## 2H-tungsten diselenide (space group P6_3/mmc), oxygen–phosphorus defect pair (O_Se–P_Se), 2H polytype, experimental lattice constants, charge state -1
DFT (r2SCAN) results
remark: such values missed their lab check, which had only other elements
average change in tungsten 4f binding energy from its perfect-crystal value for 3 atoms 1.8 Å from the defect center (initial-state approximation): -0.35 eV
average change in selenium 3d binding energy from its perfect-crystal value for 6 atoms 3.5 Å from the defect center (initial-state approximation): -0.34 eV
average change in selenium 3d binding energy from its perfect-crystal value for 6 atoms 3.8 Å from the defect center (initial-state approximation): -0.44 eV

## 2H-tungsten disulphide, chlorine–vacancy defect pair (Cl_S–V_S), 2H polytype, experimental lattice constants, charge state -1
DFT (r2SCAN) results
remark: such values missed their lab check, which had only other elements
average change in tungsten 4f binding energy from its perfect-crystal value for 2 atoms 1.7 Å from the defect center (initial-state approximation): -0.64 eV
initial-state ΔBE(W 4f) vs. defect-free crystal (single atom at r = 1.8 Å from defect center): -0.95 eV
average change in sulfur 2p binding energy from its perfect-crystal value for 4 atoms 3.4 Å from the defect center (initial-state approximation): -0.56 eV
ΔEB(S 2p) relative to the perfect crystal (initial state, mean of 4 atoms 3.5 Å from the defect centre, 3rd highest value among 3 kinds of site there): -0.46 eV
mean initial-state S 2p binding energy shift from the pristine crystal for 2 atoms at 3.5 Å from the defect centre, 2nd highest in value of 3 inequivalent sets there: -0.39 eV
average S 2p BE shift vs. the defect-free crystal in the initial-state approximation (2 atoms 3.5 Å from the defect centre, highest-valued of 3 groups at this distance): -0.33 eV